First-principles data

DFT (r2SCAN) run on akimotoite (MgO3Si) (R-3, rhombohedral), +3% uniaxial strain along [0001] finished: frequency of the lowest Γ-point optical mode (negative values denote imaginary frequencies) = 269.6 cm-1, Tr(κL)/3 at 300 K = 20.85 W m⁻¹ K⁻¹, κ_lat ⊥ c at 300 K = 23.68 W m⁻¹ K⁻¹, lattice contribution to the c-axis thermal conductivity at 300 K = 15.20 W m⁻¹ K⁻¹, orientation-averaged phonon thermal conductivity at 300 K for isotopically pure material = 21.20 W m⁻¹ K⁻¹; vs lab value: unstrained MgO3Si (enstatite, Pbca): thermal conductivity = 4.47 W/(m K) (293 K), thermal conductivity = 4.34 W/(m K) (293 K)